Computed values

Calculations on monoclinic Mg2ZnS3 (Cc) with r²SCAN (remark: without LO-TO splitting) yield a highest phonon wavenumber at q = 0 (without LO–TO splitting) of 356 1/cm. Calculations on Mg2Y (I4/mmm) with PET-OMAD-S (machine-learned potential) (remark: doubtful: it relaxed to a cell whose proportions differ from the given one's by over 8%; without LO-TO splitting) yield a highest phonon wavenumber at q = 0 (without LO–TO splitting) of 215 1/cm. Calculations on tetragonal NbPt (P4/nmm) with PBEsol (remark: without LO-TO splitting) yield a highest phonon wavenumber at q = 0 (without LO–TO splitting) of 251 1/cm. Calculations on full-Heusler FeCo2Sn with LDA (remark: without LO-TO splitting) yield a highest phonon wavenumber at q = 0 (without LO–TO splitting) of 245 1/cm. Calculations on trigonal LuZr3In2 (P-3m1) (at the lattice parameters of HfZr3In2) with HSEsol (remark: without LO-TO splitting) yield a highest phonon wavenumber at q = 0 (without LO–TO splitting) of 217 1/cm. With PET-OMat-S (machine-learned potential), we obtain for Rh2NiGe (P4/mmm) (remark: without LO-TO splitting) a highest phonon wavenumber at q = 0 (without LO–TO splitting) of 253 1/cm. Calculations on Ca2Co3Au (R-3m) with HSE06 (remark: without LO-TO splitting) yield a highest phonon wavenumber at q = 0 (without LO–TO splitting) of 240 1/cm. Calculations on monoclinic CaZn2P (Cm) with PET-OMat-S (machine-learned potential) (remark: without LO-TO splitting) yield a highest phonon wavenumber at q = 0 (without LO–TO splitting) of 286 1/cm. In the lab, unstrained YNbO4 (M fergusonite (monoclinic), C2/c) shows a highest zone-centre phonon of 832 cm⁻¹ (Raman-active modes only, Raman spectroscopy). With r²SCAN, we obtain for monoclinic YNbO4 (yttrium orthoniobate) (P2/c) (uniaxially strained by +1.2% along [100]) (remark: without LO-TO splitting) a highest phonon wavenumber at q = 0 (without LO–TO splitting) of 800 1/cm. With HSE06+D3(BJ), we obtain for tetragonal Nb3S2 (I4/mmm) (remark: doubtful: this method may have relaxed the cell to another structure than the given one; without LO-TO splitting) a highest phonon wavenumber at q = 0 (without LO–TO splitting) of 341 1/cm. Calculations on tetragonal Ti2SiSn (I-4m2) with PET-OMat-S (machine-learned potential) (remark: without LO-TO splitting) yield a highest phonon wavenumber at q = 0 (without LO–TO splitting) of 295 1/cm. With MACE-MPA-0 (machine-learned potential), we obtain for tetragonal Pt2AuAl (P4/mmm) (remark: without LO-TO splitting) a highest phonon wavenumber at q = 0 (without LO–TO splitting) of 179 1/cm. With PET-OMAD-S (machine-learned potential), we obtain for monoclinic Ba2SrCaS4 (P2/m) (uniaxially strained by +1.5% along [100]) (remark: without LO-TO splitting) a highest phonon wavenumber at q = 0 (without LO–TO splitting) of 243 1/cm. With r²SCAN, we obtain for monoclinic Li4AgAu3Te4 (C2/m) (remark: doubtful: it relaxed to a cell whose proportions differ from the given one's by over 8%; without LO-TO splitting) a highest phonon wavenumber at q = 0 (without LO–TO splitting) of 305 1/cm. Calculations on cubic AlNbO4 (aluminum orthoniobate) (F-43m) with r2SCAN+D3(BJ)-ATM (remark: without LO-TO splitting) yield a highest phonon wavenumber at q = 0 (without LO–TO splitting) of 1047 1/cm. Calculations on tetragonal SbTeO (I4/mmm) with r²SCAN (remark: without LO-TO splitting) yield a highest phonon wavenumber at q = 0 (without LO–TO splitting) of 338 1/cm.